At the phonons alone in r²SCAN, at 300 K level, CdDy2Ge2 [No. 127] shows a mean free path of conduction electrons at room temperature with the r2SCAN meta-GGA of 8.4 nm.
At the phonons alone in r²SCAN, at 300 K level, TiVOs6B16 [P-6m2] shows a mean free path of conduction electrons at room temperature with the r2SCAN meta-GGA of 12.7 nm.
According to phonons alone in r²SCAN, at 300 K, DyNiCuSi2 [P4/nmm] has a mean free path of conduction electrons at room temperature with the r2SCAN meta-GGA of 10.3 nm.
According to phonons alone in r²SCAN, at 300 K, Hf5MgN6 [No. 12] has a mean free path of conduction electrons at room temperature with the r2SCAN meta-GGA of 5.5 nm.
At the phonons alone in r²SCAN, at 300 K level, B8TiV5 [No. 115] shows a mean free path of conduction electrons at room temperature with the r2SCAN meta-GGA of 11.5 nm.
According to phonons alone in r²SCAN, at 300 K, Au2K2Na [No. 136] has a mean free path of conduction electrons at room temperature with the r2SCAN meta-GGA of 10.1 nm.
According to phonons alone in r²SCAN, at 300 K, Sc3Se2Si [No. 71] has a mean free path of conduction electrons at room temperature with the r2SCAN meta-GGA of 10.6 nm.
At the phonons alone in r²SCAN, at 300 K level, B4MoNi2Ta2Tc [No. 25] shows a mean free path of conduction electrons at room temperature with the r2SCAN meta-GGA of 4.3 nm.